First-principles data

Compound	Space group	Case	Method	Remark	Result
AgBSe₂ (110)	I4̄2d	6.0 Å thick film	HSE06	-	CBM depth below vacuum 3.50 eV
CsHgInCl₆	P312	-	PBEsol	without LO-TO splitting	highest phonon wavenumber at q = 0 (without LO–TO splitting) 260 1/cm
RuNiAl₁₂	Amm2	neutral Ni self-interstitial, 28-atom supercell, elemental reference states	HSE06	doubtful: it includes the strain energy of another functional's geometry	defect formation enthalpy ΔHf -0.69 eV
NiCu₇	P2/m	neutral Cu vacancy defect (site 2 of 5), 32-atom supercell	HSE06	-	DOS near EF (about ±0.4 eV) 0.279 states/eV per atom
ScPdAg (010)	Cmcm	13.7 Å thick film	vdW-DF-cx	-	DOS near EF (about ±0.2 eV) 0.684 states/eV per atom
Ru₃CoNiAl₅ (110)	P4mm	6.3 Å thick film	HSE06	-	vacuum work function 4.80 eV
TiMoN₂	P6₃/mmc	W at the Mo position, on 1 of 8 sublattice sites	AM05	-	DOS near EF (about ±0.4 eV) 0.414 states/eV per atom
La₃Pd₄Ge₄	C2/m	Ga at the Ge position (5-fold site), on 1 of 12 sublattice sites	PET-OMat-S (machine-learned potential)	-	energy of substitution 0.09 eV